We ran r2SCAN+rVV10 on BiIn₄Te₂ [I4₁/amd] and found that its plasma frequency is 3.43 eV, its rms Fermi velocity is 5.63 ×10⁵ m/s, its resistivity times mean free path is 25.7 ×10⁻¹⁶ Ω m², its lowest plasma frequency is 3.42 eV, its highest plasma frequency is 3.44 eV and its resistivity times mean free path along best axis is 25.1 ×10⁻¹⁶ Ω m². We ran r2SCAN on AcPbPt₂ [Pmma] and found that its plasma frequency is 3.97 eV, its rms Fermi velocity is 6.44 ×10⁵ m/s, its resistivity times mean free path is 21.6 ×10⁻¹⁶ Ω m², its lowest plasma frequency is 2.59 eV, its highest plasma frequency is 4.89 eV and its resistivity times mean free path along best axis is 15.5 ×10⁻¹⁶ Ω m². We ran r2SCAN+rVV10 on BaZn3Sb3 [P63/m] and found that its plasma frequency is 2.21 eV, its rms Fermi velocity is 3.91 ×10⁵ m/s, its resistivity times mean free path is 40.8 ×10⁻¹⁶ Ω m², its lowest plasma frequency is 2.01 eV, its highest plasma frequency is 2.56 eV and its resistivity times mean free path along best axis is 29.3 ×10⁻¹⁶ Ω m². When IrNb₁₂Pt₃ [Pmmm] is calculated with r2SCAN, the plasma frequency is 2.42 eV, the rms Fermi velocity is 1.88 ×10⁵ m/s, the resistivity times mean free path is 17.9 ×10⁻¹⁶ Ω m², the lowest plasma frequency is 2.23 eV, the highest plasma frequency is 2.52 eV and the resistivity times mean free path along best axis is 16.3 ×10⁻¹⁶ Ω m².